Computed values

At the rev-vdW-DF2 level, AlH(N(CH3)3) adsorbed on Al/Cu-terminated θ-CuAl2(101) shows a shortest bond from adsorbate Al to surface Cu of 2.46 Å, a shortest bond from adsorbate Al to surface Al of 2.71 Å, a shortest bond from adsorbate H to surface Al of 1.82 Å, a Al-N bond length within the adsorbate of 2.10 Å, a longest C-N bond length within the adsorbate of 1.49 Å and a Al-H bond length within the adsorbate of 1.70 Å.
According to rev-vdW-DF2, AlMe2(OiPr) adsorbed on bare Cu(100) (0.99 intact molecules per nm²) has a shortest bond from adsorbate Al to surface Cu of 2.63 Å.